{"compound": "Mg2Cd2CaZnO6", "space_group": "Cm", "method": "r2SCAN", "effective mass of electrons [m₀]": 0.29}
{"compound": "ZnF2", "space_group": "P4_2/mnm", "system": "on the lattice of NiF2", "method": "PBE", "computed bandgap energy [eV]": 3.89, "measured": "unstrained ZnF2 (P42/mnm): band gap = 7.0 eV"}
{"compound": "ordered In0.5Ga0.5As0.5P0.5", "space_group": "Pmm2", "method": "GW (G0W0 from PBE)", "computed minimum direct band gap [eV]": 0.809}
{"compound": "CoFe", "space_group": "Amm2", "system": "+2.4% biaxial strain in the (100) plane, other dimensions held", "method": "EAM (force field)", "strain energy [meV atom⁻¹]": 16.63, "mean in-plane normal stress in the tension-positive convention [GPa]": 9.212}